First-principles data

ordered Hf<sub>0.5</sub>Zr<sub>0.5</sub>O<sub>2</sub> in Pc, C–Ta complex (C<sub>O</sub>–Ta<sub>Hf</sub>), polar orthorhombic phase, Hf and Zr in alternate (001) planes, charge -3, on the O site with 2 Hf at 2.13 to 2.25 Å and 2 Zr at 2.13 to 2.26 Å, atom: Ta with 1 C at 1.98 Å and 5 O at 2.11 to 2.27 Å, part of the defect / r²SCAN ΔSCF (remark: such values missed their lab check, which had only other elements; the frozen core may make Ta's shifts 10 to 20% too large) / Ta 4f core-level binding energy shift relative to substitutional Ta on the Hf site in charge state +1: -3.72 eV / initial-state contribution to the Ta 4f core-level shift relative to substitutional Ta on the Hf site in charge state +1: -2.99 eV / final-state screening term in ΔE<sub>B</sub>(Ta 4f) relative to Ta_Hf(q = +1): -0.73 eV
monoclinic HfO<sub>2</sub> in P2<sub>1</sub>/c, Ta–N complex (Ta<sub>Hf</sub>–N<sub>i</sub>), charge 0, on the O site with 3 Hf at 2.04 to 2.14 Å, atom: Ta with 7 O at 1.99 to 2.30 Å and 1 N at 2.04 Å, part of the defect / r²SCAN ΔSCF (remark: such values missed their lab check, which had only other elements; the frozen core may make Ta's shifts 10 to 20% too large) / Ta 4f core-level binding energy shift relative to substitutional Ta on the Hf site in charge state +1: -0.75 eV / initial-state contribution to the Ta 4f core-level shift relative to substitutional Ta on the Hf site in charge state +1: -0.65 eV / final-state screening term in ΔE<sub>B</sub>(Ta 4f) relative to Ta_Hf(q = +1): -0.10 eV